Simulation summary

compound & symmetry & case & method & remark & free-to-bound emission linewidth at 0 K (electron capture in charge state 0) [eV] \\
\hline
monoclinic HfO$_2$ & #14 & Li-for-Hf substitution ($\mathrm{Li_{Hf}}$), spin-polarized, total moment 1 μB at charge state 0 and 0 μB at charge state -1 & DD-r2SCAN & such values missed their lab check & 0.59 \\